Simulation summary

Calculations on CuZrO₃ (space group P-1) with r2SCAN yield a formation energy of -2.5 eV/atom.